Computed values

With harmonic transition-state theory on RPBE//rev-vdW-DF2, we obtain for the reaction NiCp(NO)* → Ni(cyclo[CCHCHCHCH])(NO)* + H* on Si-terminated NiSi2(111) precovered with 5.2 I per nm² (supercell area of 1.15 nm²) (remark: may be too fast, as any rise to the separated fragments isn't counted) a log10 of the reactive sticking probability at 300 °C, assuming no blocking by the layer of -25.6.
With B3LYP-D4/C-PCM, we obtain for the Si(NH₂)₃-NH₂ Si3N4 model cluster at the second transition state of its Si-N bond hydrolysis in pure water (4 further explicit waters, in pure water, associative path; at this point: Si-N breaks) a distance between the central Si and the leaving N of 2.528 Å and an unsigned wavenumber of the imaginary mode of 133 cm^-1.
With LAK on r2SCAN geometries, we obtain for an O atom (bonded to 2 Ga and 1 Zn; 3.02 Å from the defect) at an O vacancy (charge 0; the missing O was bonded to 2 Ga and 1 Zn; nearest metals Ga at 1.6 Å, Ga at 1.8 Å, Zn at 2.5 Å, Zn at 3.0 Å and Zn at 3.4 Å) in amorphous gallium-zinc oxide (1:5 Ga:Zn) (remark: such values missed their lab check; a learned potential made the glass; the sign means little, as η is near 1) a ¹⁷O QCC (C_Q) of 4.18 MHz.
Calculations on the reaction H2* → 2 H* on Mo(321) precovered with 10.8 O per nm² (1.11 nm² cell) with optB88-vdW//rev-vdW-DF2 (remark: not checked against measurements) yield a reaction energy at infinite separation of the adsorbed species of -1.03 eV.
Calculations on the etch step *Ga + *NH2 + HI(g) → *Ga-I + NH3(g) (HI turning NH2 into NH3) on NH₂/H-terminated GaN(101̄0) (one NH₂ per surface Ga, one H per surface N) (cell area 0.99 nm²) with r2SCAN+rVV10 yield a Ga-I distance in the product between the atoms that were meant to bond of 4.03 Å.
With HISS, we obtain for N_O defect near the interface between amorphous HfO₂ and the amorphous InGaZn₄O₇ beneath it (at a depth of 2.7 Å in amorphous InGaZn₄O₇ from interface 1) (remark: one site in one model; includes a wider rearrangement of the stack; an unsure charge correction; its depth differs with its charge; the same calculation in HSE06 missed its lab check) a +5/+4 trap level above the valence band edge of amorphous InGaZn₄O₇ of 1.95 eV.
With r2SCAN+rVV10, we obtain for a surface F atom (bonded to Si, and to Al of the adsorbate; level with the adsorbate-free surface's top heavy atom) beside intact adsorbed AlMe2(OiPr) on dimerized Si(100) (2×1) with a monolayer of F, one on each dimer atom (surface coverage 0.85 nm⁻²) (remark: at best metastable, as a reacted form is lower) a length of the F–Si bond of 1.75 Å and a d(F–Al_ads) of 1.86 Å.
Calculations on wurtzite AlN with Zr on 6.25% of the cation sites and compensating vacancies on 2.08% of the cation sites ((0001) film at +2% biaxial strain, one quasi-random Al44Zr3N48 cell, uniform polarization reversal through the layered hexagonal structure) with r2SCAN+rVV10 yield a V_TS per cation of 19.35 Å³, a (c/a)_TS of 1.348 and a computed band-gap energy (at the transition state) of 2.93 eV.
Calculations on an O atom (bonded to 3 In; 3.71 Å from the defect) at interstitial H (charge -1; as H on metal; nearest metals In at 1.8 Å, Ga at 2.1 Å, In at 2.7 Å, In at 2.9 Å and In at 3.3 Å) in amorphous indium-gallium oxide (3:1 In:Ga) with LAK on r2SCAN geometries (remark: such values missed their lab check; a learned potential made the glass; usually not the lowest form at this charge) yield a ¹⁷O QCC (C_Q) of 4.12 MHz.
Calculations on gaseous CoEt(CO)4 (name: tetracarbonyl(ethyl)cobalt) with ωB97X-D3(BJ) yield a Co partial atomic charge (Hirshfeld) of -0.04 e, a charge on the ethyl moiety from Hirshfeld population analysis of -0.07 e, a lowest CO ligand charge (Hirshfeld) of 0.02 e and a maximum Hirshfeld partial charge among the CO ligands of 0.05 e.
Calculations on an O atom (in C6H17HfN2O; bonded to H and Hf) of the adsorbed product of the step O-Hf(NEtMe)3* + H2O → O-Hf(NEtMe)2(OH)* + HNEtMe (earlier: Hf(NEtMe)4 binds at O-H and loses NEtMe as HNEtMe) on a-InGaZnO₄ with OH coverage of 6.9 nm⁻² (surface coverage 0.86 nm⁻²) with HSE06 ΔSCF on r2SCAN+rVV10 geometries (remark: not checked against measurements; one small patch, and a learned potential made the glass; the surface is metastable, as it has a lower form; the product may have lower forms) yield a ΔBE(O 1s) vs. gas-phase H₂O (reference O bonded to 2 H) of -4.03 eV.
With PBEsol on r2SCAN geometries, we obtain for Ti in an interstitial position (Tiᵢ) in vanadium aluminum carbide in P6₃/mmc (remark: not checked against measurements; it pushes an atom of V off its site) a dissolution energy of Ti, referenced to bulk Ti of 3.72 eV.
With ωB97M-V/SMD//B3LYP-D4, we obtain for the Ge–Ge bond-breaking reaction between water and Ge(OH)₃-GeH₃ (a cluster representing germanium) under aqueous conditions with NH₃ as the assisting species (3 additional explicit water molecules, 1 M etchant, associative mechanism) (remark: this method missed its lab check; the change with temperature is unreliable; ωB97M-V's barriers for Ge and SiGe are far above those from measured etch rates) a ΔG‡ at 80 °C (maximum rise in G from the reactants or any prior minimum) of 123.2 kJ/mol and a log10(k_Eyring/s⁻¹) per bond at 80 °C with 1 mol/L etchant of -5.4.
With optB88-vdW//rev-vdW-DF2, we obtain for HCHO(ads) → HCO(ads) + H(ads) on chd-precovered (1.9 nm⁻²) Ru(0001) (1.59 nm² cell, chd: 1,3-cyclohexadiene) (remark: the same calculation in rev-vdW-DF2 missed its lab check on clean surfaces' barriers) a forward barrier E_a,fwd, referenced to the adsorbed reactant of 0.16 eV.
Calculations on the reaction Hf(NH2)Cp2Cl* → Hf(HCl)Cp2(NH)* on Hf/N-terminated HfN(100) with rev-vdW-DF2 (remark: this method missed its lab check; the barrier may be far too high, as the path may not begin at the reactant's lowest pose; the path's real top is probably higher; probably too high; only an estimate, as no saddle converged; a reactant or product has no intact minimum) yield a forward barrier E_a,fwd, referenced to the adsorbed reactant of 4.05 eV.
With HSE06 (partly with r2SCAN force constants) + T-matrix and Boltzmann transport, we obtain for Y substituting for B (Y_B) in cubic boron arsenide (q = +2, Y relaxed off-site, no electron–phonon scattering, defect density 1e20 cm⁻³) (remark: the same calculation in r2SCAN missed its lab check on dopants that give free carriers; rough, as its electronic state depends on the k-points; the force constants are rough) a suppression of the phonon thermal conductivity at 300 K of 95 % and an excess thermal resistivity at 300 K of 11 m K/kW.
Calculations on Cl interstitial migration in niobium nitride in P6̄m2 (parallel to [001], the direction of highest diffusivity, in Cl₂ gas at 1 bar, treated as a dilute solid solution with no compound phases, at equilibrium Cl replaces one N and pushes it off its site) with RPBE + harmonic transition-state theory on rescaled r2SCAN geometries and vibrations (remark: not checked against measurements; the small cell strains the interstitial, raising its energy; the small cell strains the saddle, raising its energy; a lower path may have been missed; reaching this path from the most stable site may cost more) yield a log₁₀[Φ/(atoms m⁻¹ s⁻¹)] at 100 °C of -136.3, a log₁₀[Φ/(atoms m⁻¹ s⁻¹)] at 400 °C of -67.7 and a log₁₀[Φ/(atoms m⁻¹ s⁻¹)] at 800 °C of -35.8.
With HSE06, we obtain for Al on Sn's site next to Al on Sn's site in rutile SnO2 in P42/mnm (charge 0, spin 1, about C1 symmetry, nucleus: O with 1 Al at 2.11 Å and 2 Sn at 2.23 to 2.26 Å, 2.78 Å from the atom with the most spin) a Fermi contact hyperfine coupling a_iso of ¹⁷O of -27.3 MHz, an anisotropic part b of the ¹⁷O hyperfine interaction (A∥ = a_iso + 2b) of -64.7 MHz, a C_Q(¹⁷O) of -13.1 MHz, a η_Q of 0.07, a Voronoi spin population of the atom of 0.901 electrons and a s-orbital spin population in the atom's PAW sphere of 0.013 electrons.
Calculations on SiH₃N(CH₃)₂(ads) on NbSi₂(101̄2) (Si-term., 7.8 CH₃/nm² preadsorbed) (supercell area of 1.53 nm²) with optB88-vdW//rev-vdW-DF2 (remark: the same calculation in rev-vdW-DF2 missed its lab check on clean surfaces; the surface itself rearranges; an adsorbed state may be short-lived; it may split as it lands; may include a further rebuilding of the surface; it binds differently on the clean surface) yield a change in adsorption energy relative to the clean surface (positive = weaker binding) of 1.03 eV.
With r2SCAN, we obtain for a Zn atom (bonded to 5 O; to 4 O without the defect; 3.48 Å from the defect) at an O vacancy (charge 0; the missing O was bonded to 2 Ga and 1 Zn; nearest metals Zn at 1.5 Å, Ga at 1.6 Å, Ga at 2.5 Å, Zn at 3.0 Å and Ga at 3.3 Å) in amorphous Ga-Zn oxide (Ga:Zn = 1:1) (remark: not checked against measurements; a learned potential made the glass; with the core hole its sign may differ) an initial-state contribution to the Zn 1s binding energy shift from the average over Zn atoms in the defect-free film of 0.23 eV and an initial-state zinc 1s core-electron binding energy minus that of the same atom without the defect of 0.53 eV.
With r2SCAN+rVV10, we obtain for SiMe2(NMe2)2 adsorbed on bare hexagonal La2O3(0001) (coverage 0.83 per nm², intact) a shortest adsorbate–surface N–La distance of 2.61 Å, a shortest adsorbate–surface Si–O distance of 1.71 Å, a largest change in silicon-nitrogen bond length on adsorption of 0.265 Å, a largest change in silicon-carbon bond length on adsorption of 0.028 Å and a largest change in carbon-nitrogen bond length on adsorption of 0.012 Å.
With HSE06, we obtain for the Mg–Zn complex (Mg_In–Zn_In) in cubic indium oxide (charge -1, spin 1/2, on the In site with 6 O at a mean 2.18 Å and the In site with 6 O at a mean 2.19 Å, about C1 symmetry, nucleus: In with 6 O at 2.15 to 2.20 Å, 2.17 Å from the atom with the most spin) (remark: this charge is never the stable one; the isotropic part lacks core polarization) an isotropic hyperfine coupling constant a_iso for ¹¹⁵In of -113 MHz and an axial hyperfine parameter b for indium-115 (with A∥ = a + 2b) of -2.90 MHz.
Calculations on an H atom (neighbours In at 1.71 Å (which has 3 O); nearest O at 2.25 and 2.52 Å) at interstitial H (charge -1; as H on metal; nearest metals In at 1.7 Å, In at 2.5 Å, In at 3.1 Å, In at 3.3 Å and In at 3.4 Å) in amorphous indium-zinc oxide (5:1 In:Zn) with HSE06 on r2SCAN geometries (remark: such values missed their lab check, which had only other elements; a learned potential made the glass; usually not the lowest form at this charge; includes a lasting rearrangement of the glass) yield a C_Q (e²qQ/h) of ²H of 0.073 MHz and an asymmetry parameter η of the electric field gradient tensor of 0.04.
Calculations on Sn on Te's site in rhombohedral Bi2Te3 in R-3m (on the 6c site with 3 Bi + 2 Te neighbours at a mean 3.36 Å) with r2SCAN+rVV10 (remark: this charge state isn't settled) yield a d_NN(Sn–Te) at q = +4 of 2.84 Å, a tin displacement from the lattice site in the +4 charge state of 1.88 Å, a d_NN(Sn–Te) at q = +2 of 2.94 Å and a tin displacement from the lattice site in the +2 charge state of 1.03 Å.